{"compound": "arsenic monosulfide", "space_group": "Fm3̄m", "method": "mBEEF", "remark": "doubtful: it includes the strain energy of another functional's geometry", "energy relative to the C2/c structure [meV/atom]": 518.6}
{"compound": "silver antimony sulfide", "space_group": "R3̄m", "method": "PET-OMat-S (machine-learned potential)", "energy relative to the C2/c structure [meV/atom]": 59.60}
{"compound": "Sb2O5", "space_group": "Cmmm", "method": "WC", "remark": "doubtful: it includes the strain energy of another functional's geometry", "energy relative to the C2/c structure [meV/atom]": 94.09}
{"compound": "KAlTe₂", "space_group": "Cccm", "method": "DFT-r2SCAN", "energy relative to the C2/c structure [meV/atom]": 32.47, "hole mass (harmonic mean over directions) [m_e]": 1.013}